Simulation summary

## first saddle point for oxidation of the In-As bond of In(OH)2(H2O)-AsH2, a cluster model of InAs, by H2O2 in water, 2 further explicit waters, etchant at 1 mol/L, multistep oxidation; at this point: In-O forms and H transfer
B3LYP-D4/C-PCM results
indium–arsenic separation along the bond to the leaving group: 2.580 Å
absolute value of the imaginary frequency: 671 1/cm
forming In–O bond distance: 2.661 Å
angle between the forming bond and the leaving-group bond: 107 deg